Simulation summary

PBE+D3(BJ) gives a neutral vacant S site (site 1 of 3) in W2S3Se [P3m1] (24-atom supercell, referenced to the pure elements) a formation enthalpy of 3.56 eV.

DFT-PBE predicts that a neutral vacant O site (site 2 of 8) in ZnCdMg2O4 [Cm] (32-atom supercell, referenced to the pure elements) has a formation enthalpy of 3.71 eV.

DFT-PBEsol predicts that the neutral C self-interstitial in Hf2CO [R-3m] (28-atom supercell, referenced to the pure elements) has a formation enthalpy of 0.74 eV.

DFT-r2SCAN predicts that a neutral interstitial Li atom in zincblende SiSn (supercell of 32 atoms, under tin-rich conditions) (remark: doubtful: it includes the strain energy of another functional's geometry) has a formation enthalpy of 0.29 eV.

MACE-MPA-0 (machine-learned potential) gives a neutral vacant Si site (next to 1 Ge, 1 Mo, 4 Si and 4 W) in MoWGeSi3 [P4mm] (24-atom supercell, referenced to the pure elements) a formation enthalpy of 2.40 eV.

r²SCAN+D3(BJ) gives a neutral vacant Sn site (site 1 of 2) in SnC [P6_3mc] (biaxially strained by +0.8% in the (0001) plane, supercell of 32 atoms, tin-rich) (remark: doubtful: it includes the strain energy of another functional's geometry) a formation enthalpy of 6.19 eV.

DFT-PBE gives a neutral Y-on-Ga antisite defect in GaScYN3 [P3m1] (24-atom supercell, referenced to the pure elements) a formation enthalpy of -2.53 eV.

PBE+D3 gives a neutral Ga-on-In antisite defect (site 1 of 4) in Ga3In5N8 [P-4] (32-atom supercell, referenced to the pure elements) (remark: doubtful: it includes the strain energy of another functional's geometry) a formation enthalpy of -1.08 eV.

PBE+D3(BJ) predicts that a neutral vacant S site (site 2 of 4) in MoW3S8 [P-6m2] (48-atom supercell, referenced to the pure elements) has a formation enthalpy of 3.45 eV.

DFT-r2SCAN gives a neutral vacant Si site (site 2 of 2) in PtIrHf2Si2 [Pmc2_1] (24-atom supercell, referenced to the pure elements) a formation enthalpy of 2.85 eV.

DFT-PBE predicts that a neutral interstitial H atom in GeSi2 [Imm2] (supercell of 30 atoms, under silicon-rich conditions) (remark: doubtful: it includes the strain energy of another functional's geometry) has a formation enthalpy of 1.59 eV.

DFT-PBE gives a neutral P vacancy in Al4As3P [P-43m] (32-atom cell, from the pure elements) (remark: doubtful: it includes the strain energy of another functional's geometry) a formation enthalpy of 4.32 eV.

PBE+D3(BJ) gives a neutral Te-on-Mo antisite defect in MoWS3Te [P3m1] (24-atom supercell, referenced to the pure elements) a formation enthalpy of 4.56 eV.

DFT-r2SCAN predicts that a neutral S-on-Se antisite (next to 3 Cd and 1 Zn) in CdZn5S3Se3 [P3m1] (36-atom cell, from the pure elements) has a formation enthalpy of -0.34 eV.

DFT-PBEsol predicts that a neutral vacant O site in wurtzite CdO (supercell of 36 atoms, under cadmium-rich conditions) has a formation enthalpy of 0.38 eV.

DFT-PBE gives a neutral vacant Si site (next to 4 Si) in CSi3 [R3m] (supercell of 28 atoms, under silicon-rich conditions) (remark: doubtful: it includes the strain energy of another functional's geometry) a formation enthalpy of -1.96 eV.